Simulation summary

According to DFT (r2SCAN), Y6HfS8 (space group Fm-3m, #225) has a Hf–S nearest-neighbor distance of 2.65 Å and an Y–S nearest-neighbor distance of 2.74 Å.
At the DFT (r2SCAN) level, ScTi2Co2 (space group I4/mmm, #139) shows a Co–Co nearest-neighbor distance of 2.15 Å, a Ti–Co nearest-neighbor distance of 2.42 Å and a Sc–Co nearest-neighbor distance of 3.07 Å.
According to DFT (r2SCAN), ErZn2 (space group Imma, #74) has a Zn–Zn nearest-neighbor distance of 2.53 Å and an Er–Zn nearest-neighbor distance of 3.00 Å.
At the r2SCAN+rVV10 level, C13H14BrNO4 (space group C2, #5) shows a C–H nearest-neighbor distance of 1.08 Å, a C–O nearest-neighbor distance of 1.21 Å, an O–N nearest-neighbor distance of 1.22 Å, a C–C nearest-neighbor distance of 1.39 Å and a C–Br nearest-neighbor distance of 1.90 Å.
At the DFT (r2SCAN) level, Li6AuCd5 (space group Immm) shows a Li–Au nearest-neighbor distance of 2.70 Å and a Li–Cd nearest-neighbor distance of 2.78 Å.
According to DFT (r2SCAN), TaCuZn2 (space group P4/mmm) has a Cu–Zn nearest-neighbor distance of 2.53 Å and a Ta–Ta nearest-neighbor distance of 2.81 Å.
According to DFT (r2SCAN), SrLa2MgCo (space group P4/mmm, #123) has a La–Co nearest-neighbor distance of 2.68 Å, a Mg–Co nearest-neighbor distance of 2.73 Å and a Sr–Mg nearest-neighbor distance of 3.79 Å.
At the DFT (r2SCAN) level, SrBi(BO3)2 (space group C2/c) shows a B–O nearest-neighbor distance of 1.36 Å, a Bi–O nearest-neighbor distance of 2.24 Å and a Sr–O nearest-neighbor distance of 2.50 Å.
According to DFT (r2SCAN), BaLa2Ni (space group R3m, #160) has a La–Ni nearest-neighbor distance of 2.84 Å and a Ba–Ba nearest-neighbor distance of 4.24 Å.
According to DFT (r2SCAN), Cs2SbF5 (space group Cmcm, #63) has a Sb–F nearest-neighbor distance of 1.97 Å and a Cs–F nearest-neighbor distance of 2.95 Å.
According to DFT (r2SCAN), CsSi(P2O7)F (space group P21, #4) has a P–O nearest-neighbor distance of 1.48 Å, a Si–F nearest-neighbor distance of 1.67 Å and a Cs–F nearest-neighbor distance of 3.04 Å.
According to DFT (r2SCAN), CaLa4Al2 (space group R-3m, #166) has a La–Al nearest-neighbor distance of 3.14 Å and a Ca–La nearest-neighbor distance of 3.56 Å.
According to r2SCAN+U, K2U(PO4)2 (space group P-3, #147) has a P–O nearest-neighbor distance of 1.51 Å, a U–O nearest-neighbor distance of 2.27 Å and a K–O nearest-neighbor distance of 2.62 Å.
According to DFT (r2SCAN), Zr2O (space group P312) has a Zr–O nearest-neighbor distance of 2.24 Å.
At the DFT (r2SCAN) level, Hf6IrTe2 (space group P-62m) shows a Hf–Ir nearest-neighbor distance of 2.65 Å and a Hf–Te nearest-neighbor distance of 2.97 Å.
At the DFT (r2SCAN) level, Y2Sc (space group C2/m, #12) shows an Y–Y nearest-neighbor distance of 3.33 Å and an Y–Sc nearest-neighbor distance of 3.39 Å.